{"formula": "(2×1) dimer reconstruction of silicon (100) bearing one chemisorbed hydrogen atom on each dimer atom", "case": "reaction Si-H* + SiH2(NEt2)2 → Si-NEt2* + SiH3(NEt2) (ligand's swap with surface hydrogen), lateral cell size 1.18 nm²", "xc": "r2SCAN+rVV10", "remark": "crowded by its periodic images", "Si-N distance at the transition state (a bond that the reaction forms) [Å]": 1.89, "Si-H distance at the transition state (a bond that the reaction forms) [Å]": 1.63, "Si-H distance at the transition state (a bond that the reaction breaks) [Å]": 2.05, "Si-N distance at the transition state (a bond that the reaction breaks) [Å]": 1.94}